Calculated properties

SevenNet-l3i5 (machine-learned potential) predicts that Y2Sc2InN5 in R3m has a compression modulus of 181 GPa. GLLB-SC predicts that YGaAl₄N₆ in No. 8 (+1% biaxial strain in the (001) plane) has an average electron effective mass of 0.30 m_e. SCAN predicts that NiAs-type ScTe in No. 194 (+3% biaxial strain in the (0001) plane, other dimensions held) has a density of states within about 0.2 eV of the Fermi energy of 0.716 states/eV per atom. PET-OMat-S (machine-learned potential) gives AuCuSb2 in P-3m1 a formation energy per atom of -0.03 eV per atom.